[DFT-PBEsol] interstitial O at the asymmetric 70° grain boundary (10 -6 -4 1)/(8 -6 -2 -9) in hcp Ru, site ranked 130 of 137 from the most stable by a learned potential, 0.99 solute atoms per nm² (remark: not checked against measurements): impurity segregation energy from the most stable site in the ruthenium bulk (negative if the impurity is bound) = -0.19 eV